First-principles data

We ran PBEsol on trigonal KRhS<sub>2</sub> [P-3m1] and found that its formation energy is -0.84 eV/atom.